Calculated properties

Task: estimate the r2SCAN+rVV10 result for CsCa$_2$NH$_2$ (P$\bar{3}$m1, No. 164).
Answer: mass per unit volume 3.35 g/cm³, E$_{compound}$ − E$_{competing}$ phases 72 meV/atom and atomisation energy per atom 3.13 eV per atom

Q: What does r2SCAN+rVV10 give for La2SiF2 (P-3m1)?
A: The mass per unit volume is 5.17 g/cm³, the E$_{compound}$ − E$_{competing}$ phases is 90 meV/atom and the atomisation energy per atom is 5.69 eV per atom.

Q: What does r2SCAN+rVV10 give for Cu$_2$Nb$_2$Se$_3$S (P2$_1$/m, No. 11)?
A: The mass per unit volume is 6.17 g/cm³, the E$_{compound}$ − E$_{competing}$ phases is 127 meV/atom and the atomisation energy per atom is 4.81 eV per atom.

Q: What does r2SCAN meta-GGA give for Zr$_8$Ge$_2$C$_7$ (R$\bar{3}$m, No. 166)?
A: The mass per unit volume is 6.53 g/cm³, the atomisation energy per atom is 7.13 eV per atom and the density of states at the Fermi level is 0.269 per eV per atom.

Task: estimate the r2SCAN meta-GGA result for Li6MgTe4 (P-4m2).
Answer: mass per unit volume 3.49 g/cm³, E$_{compound}$ − E$_{competing}$ phases 26 meV/atom and atomisation energy per atom 2.99 eV per atom

Task: estimate the rev-vdW-DF2 result for Ti$_2$Mo$_5$Bi$_2$ (I4/mmm, No. 139).
Answer: mass per unit volume 9.71 g/cm³, E$_{compound}$ − E$_{competing}$ phases 66 meV/atom and density of states at the Fermi level 0.72 per eV per atom

Q: What does r2SCAN meta-GGA give for Ba$_{31}$O$_{30}$(OH)Br (C2, No. 5)?
A: The mass per unit volume is 5.84 g/cm³, the E$_{compound}$ − E$_{competing}$ phases is 26 meV/atom and the atomisation energy per atom is 5.12 eV per atom.

Q: What does r2SCAN meta-GGA give for Ta3V2BeSi3 (Pnma)?
A: The mass per unit volume is 9.76 g/cm³, the E$_{compound}$ − E$_{competing}$ phases is 73 meV/atom, the atomisation energy per atom is 6.22 eV per atom and the density of states at the Fermi level is 0.45 per eV per atom.

Task: estimate the r2SCAN meta-GGA result for niobium(III) oxide (Nb$_2$O$_3$) (C2/c, No. 15).
Answer: mass per unit volume 6.87 g/cm³, E$_{compound}$ − E$_{competing}$ phases 39 meV/atom, atomisation energy per atom 6.82 eV per atom and density of states at the Fermi level 0.22 per eV per atom

Q: What does r2SCAN meta-GGA give for Cs$_2$Ba$_4$CuZn$_4$Ge$_5$Si$_{24}$ (I$\bar{4}$, No. 82)?
A: The mass per unit volume is 4.17 g/cm³, the E$_{compound}$ − E$_{competing}$ phases is 27 meV/atom, the atomisation energy per atom is 3.97 eV per atom and the density of states at the Fermi level is 0.27 per eV per atom.

Q: What does r2SCAN+rVV10 give for NaBiTiO$_4$ (P2$_1$/c, No. 14)?
A: The mass per unit volume is 6.22 g/cm³, the E$_{compound}$ − E$_{competing}$ phases is 19 meV/atom and the atomisation energy per atom is 5.21 eV per atom.

Task: estimate the r2SCAN meta-GGA result for Y$_3$Ni$_2$RhAs$_3$ (Cmcm, No. 63).
Answer: mass per unit volume 7.03 g/cm³, E$_{compound}$ − E$_{competing}$ phases 42 meV/atom, atomisation energy per atom 5.16 eV per atom and density of states at the Fermi level 0.36 per eV per atom